| formula | space group | system | theory | mean atomic volume [Å³/atom] |
|---|---|---|---|---|
| Ba2Fe2O5 | P4/mmm | - | r2SCAN+U | 14.3 |
| CoTa2C MAX phase | - | spin-paired calculation | DFT-r2SCAN | 13.1 |